Simulation summary

additional Cl atom adsorbed on the Si-terminated (110) surface of Mo3Si carrying 4.4 preadsorbed Cl per nm², supercell area of 1.35 nm² / RPBE//rev-vdW-DF2 (remark: the same calculation in rev-vdW-DF2 missed its lab check on clean surfaces) / adsorption energy, with more negative values meaning stronger binding: -2.81 eV / adsorption energy relative to that on the clean surface (positive = destabilized): 0.07 eV
clean Si(001)-2×1, band of the wag of GeH2 bonded to Ge (mixed with the rock of GeH2 bonded to Ge; the lower in wavenumber of 2 such; one mode per cell) at the reacting site after the step Ge2H6(g) → Ge2H5* + H* (at the two atoms of one dimer (bare Ge and bare Ge)), 2.4 nm² cell / rev-vdW-DF2 (remark: not checked against measurements; the product may have lower forms) / surface-normal component of the infrared intensity per cell: 14 km/mol
amorphous gallium-zinc oxide (1:5 Ga:Zn), O atom (neighbours Ga at 1.82 Å (which has 4 O), Zn at 1.93 Å (4 O), Zn at 1.96 Å (3 O); 2.5 Å from the defect) at an O vacancy (charge 0; the missing O was bonded to 1 Ga and 3 Zn; nearest metals Zn at 1.5 Å, Zn at 1.6 Å, Zn at 1.6 Å, Ga at 2.6 Å and Zn at 3.2 Å) / LAK on r2SCAN geometries (remark: such values missed their lab check; a learned potential made the glass) / NQCC C_Q for ¹⁷O: -4.25 MHz / asymmetry parameter of the nuclear quadrupole interaction: 0.68
amorphous indium-zinc oxide (1:5 In:Zn), O atom (bonded to 4 Zn; 2.82 Å from the defect) at an O vacancy holding one H (charge -1; as H on metal; the missing O was bonded to 1 In and 3 Zn; nearest metals Zn at 1.6 Å, Zn at 1.9 Å, In at 2.1 Å, Zn at 2.5 Å and Zn at 3.1 Å) / LAK on r2SCAN geometries (remark: such values missed their lab check; a learned potential made the glass; it may ionize in a larger cell; metals trap two of the electrons, and in HSE06 such forms are almost never as stable as charge +1) / NQCC C_Q for ¹⁷O: 1.79 MHz
gas-phase ion-pair formation e⁻ + YCl3(py) → YCl2(py)⁺ (rearranged) + Cl⁻ + e⁻, py: pyridine / B2GP-PLYP-D3(BJ)//ωB97X-D3(BJ) (remark: not checked against measurements) / thermodynamic threshold energy at 0 K: 7.36 eV
zinc-blende ZnS (No. 216), H_i defect / r2SCAN with HSE06 band edges (remark: the host's gap may be too narrow) / trap level E_t − E_v (+1/−1): 2.15 eV / trap depth E_c − E_t (+1/−1): 1.22 eV
4H-SiC (P63mc), Ga on Si's site next to Ga on Si's site, 4H polytype, charge -1, spin 1/2, on the hexagonal site of Si and the hexagonal site of Si, about Cs symmetry, nucleus: C with 2 Si at 1.82 to 1.83 Å and 2 Ga at 2.01 to 2.03 Å, with the most spin / r2SCAN on HSE06 geometries / Voronoi atomic spin population ρ: 0.300 electrons
Al(N(CH3)2)3(ads) + CuCl(ads) → Al(N(CH3)2)3Cl(ads) + Cu(ads) on η2-CuAl(001) with mixed Al/Cu termination, axes b < c < a / optB88-vdW//rev-vdW-DF2 (remark: the same calculation in rev-vdW-DF2 missed its lab check) / barrier height from the separately adsorbed reactants: 0.98 eV
H3O⁺-promoted hydrolysis of the Si–N bond of the Si3N4 model cluster Si(NH2)2(OH)-NHSiH3 in water, extra explicit waters: 4, etchant: 1 M, mechanism: associative, path: alternative to the lowest found / r2SCAN-D4/SMD//B3LYP-D4 (remark: this method missed its lab check; ωB97M-V's Si-N barriers are far below those from measured etch rates) / ΔG‡ at 25 °C (maximum rise in G from the reactants or any prior minimum): 56.0 kJ mol⁻¹
ScF3(100) at its fivefold site, ligand transfer F* + TiCl4 → Cl* + TiFCl3, which hands Cl to a top Sc atom (originally bonded to 5 F; already with 2 Cl in place of as many F), 1.62 nm² cell / ωB97M-V//r2SCAN+rVV10 (remark: r2SCAN+rVV10 missed its lab check on barriers; a higher saddle may lie on the way; a lower path may exist; other bonds change too; the saddle covers only part of the step) / E(TS) − E(adsorbed state): 0.39 eV / transition-state energy vs. reactants at infinite separation: -0.89 eV / reverse reaction barrier with the products still adsorbed: 0.03 eV / max_(i<j) (E_j − E_i) along the reaction path, including desorption: 0.94 eV
reaction Rh(hfac)(CO)2(g) + 1/4 CH3OH(g) → Rh(s) + Hhfac(g) + 9/4 CO(g), Hhfac: hexafluoroacetylacetone (enol), hfac: hexafluoroacetylacetonate / CCSD(T) with measured sublimation enthalpies / enthalpy of reaction at 298 K: 0.75 eV
(0001)-oriented α-Al2O3 with its surface hydroxylated to 15.3 bridging OH per nm², surface Al atom (bonded to 5 O; 1.4 Å below the adsorbate-free surface's top heavy atom) beside the adsorbed product of the step O-H* + WCl5 → O-WCl4* + HCl, coverage = 0.73/nm2 / PBEsol ΔSCF on r2SCAN+rVV10 geometries (remark: its lab check passed, but had no case like this; the product may have lower forms) / Al 2p3/2 relative binding energy (substrate line set to zero): 0.52 eV
α-quartz SiO2(0001) (9.7 geminal silanols per nm²) with 9.7 OH per nm² replaced by F, one impact of a neutral 25 eV Ar atom, perpendicular incidence, path 1.19 Å from F lying 1.3 Å above the top and 1.39 Å from Si lying at the top itself, slab temperature 0 K / r2SCAN molecular dynamics (remark: not checked against measurements; one trajectory, not a mean) / number of unhealed bond breaks in the slab: 0.00
monoclinic HfO2(001) hydroxylated to 7.6 bridged OH groups/nm², O atom (bonded to C) of intact adsorbed CO, coverage = 0.95/nm2 / r2SCAN ΔSCF on r2SCAN+rVV10 geometries (remark: not checked against measurements; less sure, as electrons probably drifted into a level that the hole pulls down) / O 1s core-level shift (CLS) from the line of O bound to C in gas-phase CO: -2.20 eV / electronic relaxation part of the oxygen 1s XPS shift, referenced to O attached to C in CO vapour: -2.83 eV
freestanding anatase (I41/amd) TiO2 (101) slab with 4 cation layers, 2×1 surface cell of 39 Å², each face with 1 units of 3 O exchanged for 2 N / r2SCAN+rVV10 (remark: not checked against measurements) / effective coordination number (ECoN) of cation layer 1, counted from the surface (average of the two surfaces): 4.5 / effective coordination number (ECoN) of cation layer 2, counted from the surface (average of the two surfaces): 5.9
amorphous In-Ga-Zn-O (In:Ga:Zn = 1:4:1), O atom (bonded to 1 In, 2 Ga and 1 Zn; 3.87 Å from the defect) at an O vacancy (charge +2; the missing O was bonded to 3 Ga; nearest metals Ga at 2.3 Å, Ga at 2.3 Å, Ga at 2.9 Å, Zn at 3.0 Å and Ga at 3.0 Å) / r²SCAN (remark: such values missed their lab check; a learned potential made the glass; includes a lasting rearrangement of the glass) / NQCC C_Q for ¹⁷O: -2.54 MHz / asymmetry parameter of the nuclear quadrupole interaction: 0.55
HfZrO4 (No. 7), (W_Hf + Al_Hf) complex, polar orthorhombic phase, Hf and Zr in alternate (001) planes, charge -2, spin 3/2, about C1 symmetry, nucleus: O with 1 Al at 1.87 Å and 2 Zr at 2.01 to 2.15 Å, 3.06 Å from the atom with the most spin / HSE / p contribution to the site's PAW-sphere spin magnetisation: 0.015 electrons
amorphous In-Ga-Zn oxide (In:Ga:Zn = 1:3:6), O atom (bonded to 1 In and 2 Zn; 2.85 Å from the defect) at an O vacancy (charge 0; the missing O was bonded to 4 Zn; nearest metals Zn at 1.6 Å, Zn at 1.8 Å, Zn at 1.9 Å, Zn at 2.6 Å and Ga at 3.5 Å) / LAK on r2SCAN geometries (remark: such values missed their lab check; a learned potential made the glass) / NQCC C_Q for ¹⁷O: 4.33 MHz
wurtzite AlN (P63mc), Zn on Al's site next to a vacancy of N, charge +1, spin 1/2, about Cs symmetry, nucleus: Al with 4 N at 1.84 to 1.90 Å, 3.14 Å from the atom with the most spin / DD-PBE0 on HSE06 geometries / quadrupole coupling constant C_Q(²⁷Al): -3.80 MHz / Voronoi atomic spin population ρ: 0.003 electrons
surface reaction SiH2I2* → SiH2I* + I* over PtSi(011), Si-terminated, axes b < a < c, with a preadsorbed Pt density of 17.7 per nm², supercell area of 1.58 nm² / harmonic transition-state theory on r2SCAN+rVV10//rev-vdW-DF2 (remark: the same calculation in rev-vdW-DF2 missed its lab check on clean surfaces' barriers; the saddle is mainly another motion than the bond's breaking; further bonds break past the saddle) / reactive sticking coefficient at 300 °C (log10): 0.0
Al substituting for Ti at the Σ3 (112)[1-10] symmetric tilt grain boundary in rock-salt TiN, solute on the Ti site 1.8 Å away from the interface plane, boundary area of 0.88 nm² per solute atom / r²SCAN (remark: not checked against measurements) / E_seg relative to a substitutional site in bulk TiN (negative if bound): 0.19 eV
amorphous In-Ga-Zn oxide (In:Ga:Zn = 3:1:1), O atom (neighbours Ga at 1.85 Å (which has 4 O), Ga at 1.88 Å (5 O), Ga at 1.99 Å (5 O)), defect-free, quenched sample 7, 1 eV broadening, energy scale calibrated to ZnO's measured peak / LAK with a full core hole on r2SCAN geometries (remark: such values missed their lab check; a learned potential made the glass) / O K-edge XANES onset energy at σ = 0.25 Mb: 532.35 eV / O K-edge XAS intensity-weighted average energy (IWAE, 528–548 eV): 538.99 eV / X-ray absorption peak energy E_p (O K edge, 1st of 3 peaks): 534.9 eV / O K-edge absorption peak energy (2nd of 3 peaks): 541.3 eV / photon energy at the 3rd of 3 O K-edge absorption maxima: 546.2 eV
O vacancy with added N near the interface of amorphous Al2O3 on SnO(001), within non-crystalline Al2O3, 1.1 Å from interface no. 1 / HISS (remark: one site in one model; not checked against measurements) / binding energy with respect to free atomic nitrogen (positive if favorable) for a Fermi level at the SnO valence band edge: 6.06 eV / nitrogen binding energy referenced to the isolated atom (Fermi energy at the center of the SnO bandgap, positive if favorable): 6.26 eV / energy gain on capture of a neutral N atom from vacuum (Fermi level at the SnO conduction-band minimum, positive if exothermic): 6.46 eV
Ca/W co-doped tetragonal HfO2 (P42/nmc) with 3.12% Ca and 3.12% W on the cation sites, fully relaxed Hf30CaWO64 supercell, one special quasi-random structure / LDA (remark: not checked against measurements) / pseudocubic short-axis length: 5.017 angstrom / b_pc (a_pc ≤ b_pc ≤ c_pc): 5.022 angstrom / maximum pseudocubic lattice parameter: 5.109 angstrom